{"compound": "α-cristobalite SiO2(101) with 4.9 single silanols per nm²", "system": "band of the bend of OH bonded to Si (the lower in wavenumber of 2 such; 2 modes per cell) at the reacting site after the step O-HfCl3* + N2H4 → O-HfCl2(NHNH2)* + HCl (earlier: HfCl4 binds at O-H and loses Cl as HCl), 1.6 nm² cell", "method": "PBEsol", "remark": "not checked against measurements; the product may have lower forms; less sure, as it couples to atoms that were held", "infrared intensity (per cell, field normal to the surface) [km/mol]": 47}
{"compound": "Si(100)-(2×1):Br with one Br bonded to each Si of every dimer", "system": "band of the Si-Br stretch of Br bonded to Si (mixed with the motion of the slab's own bonds; 8 modes per cell), 1.2 nm² cell", "method": "rev-vdW-DF2", "remark": "not checked against measurements; less sure, as it couples to atoms that were held", "infrared intensity (per cell, field normal to the surface) [km/mol]": 45}